Computed values

We ran DFT-r2SCAN on K2FePu3O12 [C2/m] and found that its effective mass of electrons is 6.20 mₑ.
When orthorhombic RbSbB2O6 [Pmn2_1, #31] is calculated with DFT-r2SCAN, the effective mass of electrons is 0.65 mₑ.
When trigonal CaCd2Sb2 [P-3m1, #164] is calculated with r2SCAN+rVV10, the effective mass of electrons is 0.16 mₑ.
When tetragonal CuFeTeO6 [P4_2nm, #102] is calculated with r2SCAN+U, the effective mass of electrons is 0.69 mₑ.
When orthorhombic LiMnPaSe4 [Imma, #74] is calculated with r2SCAN+rVV10, the effective mass of electrons is 8.20 mₑ.
We ran r2SCAN+U on triclinic Ni2Mn3V(PO4)6 [P1, #1] and found that its effective mass of electrons is 1.30 mₑ.
When rhombohedral SrZn(SeO4)2 [R-3, #148] is calculated with DFT-r2SCAN, the effective mass of electrons is 0.48 mₑ.
We ran DFT-r2SCAN on cubic Mg6HfS8 [Fm-3m, #225] and found that its effective mass of electrons is 0.88 mₑ.
When CaIr2As2 [P3221] is calculated with DFT-r2SCAN, the effective mass of electrons is 0.76 mₑ.
When monoclinic C10H17NO6 [P2_1, #4] is calculated with r2SCAN+rVV10, the effective mass of electrons is 41.00 mₑ.
When tetragonal Ba3PbBr4F4 [P4mm, #99] is calculated with r2SCAN+rVV10, the effective mass of electrons is 0.82 mₑ.
When monoclinic Tl2HfI2Br4 [C2/m, #12] is calculated with r2SCAN+rVV10, the effective mass of electrons is 1.60 mₑ.
When orthorhombic CsAgCdF6 [Imma, #74] is calculated with DFT-r2SCAN, the effective mass of electrons is 1.70 mₑ.
We ran r2SCAN+U on tetragonal Sr2CrZrO6 [I4/m, #87] and found that its effective mass of electrons is 0.76 mₑ.
When monoclinic LiPuO4 [P2_1/c, #14] is calculated with DFT-r2SCAN, the effective mass of electrons is 3.80 mₑ.
We ran r2SCAN+rVV10 on triclinic C14H12BrNO [P-1, #2] and found that its effective mass of electrons is 4.70 mₑ.
When monoclinic SI2O6 [C2/c, #15] is calculated with r2SCAN+rVV10, the effective mass of electrons is 0.81 mₑ.
We ran r2SCAN+rVV10 on Na2LaAcS4 [P2/m] and found that its effective mass of electrons is 0.68 mₑ.
When monoclinic C4H9ClN2 [C2/c, #15] is calculated with r2SCAN+rVV10, the effective mass of electrons is 6.30 mₑ.
We ran r2SCAN+U+rVV10 on CsDyVBr6 [P312] and found that its effective mass of electrons is 7.70 mₑ.
When monoclinic Tl2PbTcBr8 [P2/m, #10] is calculated with r2SCAN+rVV10, the effective mass of electrons is 7.20 mₑ.
We ran r2SCAN+rVV10 on orthorhombic Na2LiBr3 [Immm, #71] and found that its effective mass of electrons is 0.34 mₑ.
When triclinic Tl4Mo5O17 [P-1, #2] is calculated with DFT-r2SCAN, the effective mass of electrons is 14.00 mₑ.
We ran r2SCAN+rVV10 on LiAgCuBr4 [Imma] and found that its effective mass of electrons is 0.77 mₑ.
We ran DFT-r2SCAN on Tb3CuSiS7 [P63] and found that its effective mass of electrons is 0.82 mₑ.
When monoclinic Sr2AcPaAs4 [P2/m, #10] is calculated with r2SCAN+rVV10, the effective mass of electrons is 0.54 mₑ.
We ran DFT-r2SCAN on triclinic CuGe12Si16P3 [P1, #1] and found that its effective mass of electrons is 0.35 mₑ.
We ran r2SCAN+rVV10 on tetragonal Cs2PaI5Cl [I4mm, #107] and found that its effective mass of electrons is 30.00 mₑ.
When triclinic Li2AgNpCl8 [P-1, #2] is calculated with r2SCAN+rVV10, the effective mass of electrons is 2.80 mₑ.
When CsNbV2O8 [P21/m] is calculated with DFT-r2SCAN, the effective mass of electrons is 4.10 mₑ.
When CsCu2BrCl2 [P21/m] is calculated with r2SCAN+rVV10, the effective mass of electrons is 0.43 mₑ.
When TlNpSbO6 [Imma] is calculated with DFT-r2SCAN, the effective mass of electrons is 1.00 mₑ.